Calculated properties

formula, symmetry, case, theory, result
Al₂₈CaO₄₂, R3̄, no spin, r2SCAN, mass per unit volume 3.90 g/cm³; energy of cohesion 6.23 eV per atom
Bi₂Sr, P2₁/m, -, r2SCAN, mass per unit volume 8.06 g/cm³; signed distance to the hull of all other phases (positive above) -6 meV per atom; energy of cohesion 2.83 eV per atom; electronic density of states at the Fermi level N(E_F) 0.19 per eV per atom